First-principles data

| Crystal | System | Method | Remark | Result |
|---|---|---|---|---|
| gaseous Zn(EtCp)2 | name: bis(ethylcyclopentadienyl)zinc | PBE0-D3(BJ)//ωB97X-D3(BJ) | not checked against measurements | vertical ionization energy 7.21 eV; adiabatic ionization energy 6.91 eV; adiabatic electron affinity (the anion is rearranged) 0.49 eV; anion vertical detachment energy (the anion is rearranged) 1.81 eV |
| gaseous HC3N | name: cyanoacetylene | CCSD(T)//ωB97X-D3(BJ) | - | vertical ionization energy 11.85 eV; adiabatic ionization energy 11.62 eV; adiabatic electron affinity 0.09 eV |